Simulation summary

r²SCAN shifted to the HSE06 gap predicts that cadmoindite (CdIn2S4) has a 589 nm absorption coefficient due to k-conserving transitions of 0.00 per μm and a maximum theoretical PV efficiency for a 0.5-micrometer-thick absorber (direct absorption only) of 10.0 %. r²SCAN predicts that Cd2 O17 P6 [P21/c] has an n-type DOS effective mass of 0.55 m₀, a NC (300 K) of 1e+19 cm^-3, a splitting between the lowest and second-lowest conduction bands of 0.23 eV, a hole effective mass of 5.8 m₀, a hole DOS effective mass of 7.6 m₀ and an effective density of states in the valence band at 300 K of 5.2e+20 cm^-3. r²SCAN predicts that Ba3InHf2O9 (barium indium hafnium oxide) [P-3m1] has a magnitude of CQ(Hf) of 5.93 MHz and a highest pure quadrupole resonance frequency of hafnium of 1.27 MHz. r²SCAN gives intermetallic Zr2In5 [P4/mbm] a volume per atom of 23.7 A^3/atom. r²SCAN shifted to the HSE06 gap gives Mg3MoN3 (magnesium molybdenum nitride) [Cmcm] a na(589 nm) of 3.04, an index of refraction for b-polarized light (589 nm) of 2.75 and a refractive index along the c axis at 589 nm of 1.89. r²SCAN predicts that Co5Si (cobalt silicide) [Pmmn] (remark: metallic, and in good metals electrons carry most of the heat) has a Pugh ratio (K/G) of 2.73, a longitudinal sound velocity of 5.90 km/s, a transverse speed of sound of 2.93 km/s, a vm of 3.28 km/s, a θ_Debye of 442 K and a glass limit of κ_lat of 1.3 W/m·K. r²SCAN predicts that CsRhF6 (cesium rhodium fluoride) [R-3] has a conduction-band effective mass of 34.00 m₀. r²SCAN+rVV10 gives Ca5 H2 O6 [P-3m1] an electron occupation of the 2p subshell per oxygen atom of 5.4, an occupied O 2p band centre relative to the VBM of -1.25 eV, an electron occupation of the 1s subshell per hydrogen atom of 0.3 and an occupied H 1s band centre relative to the VBM of -5.46 eV. r²SCAN gives LiPt4CdP (lithium platinum cadmium phosphide) [P4/mmm] a nearest-neighbour Pt–P distance of 2.43 Å and a nearest-neighbour Li–Cd distance of 2.77 Å. r²SCAN+rVV10 predicts that La4GaTeSe2 [P2/m] has a real part of the dielectric constant at a wavelength of 633 nm of 0.71 and an imaginary permittivity ε″ at 633 nm of 6.7. r²SCAN+U gives NaFePO4 [Pnma] a magnetic moment of 0.00 μB/atom. r²SCAN gives BiIrS2 (bismuth iridium sulfide) [R-3m] (remark: metallic, and in good metals electrons carry most of the heat) a Pugh ratio (K/G) of 3.69, a longitudinal sound velocity of 3.89 km/s, a transverse speed of sound of 1.74 km/s, a vm of 1.96 km/s, a θ_Debye of 208 K and a glass limit of κ_lat of 0.52 W/m·K.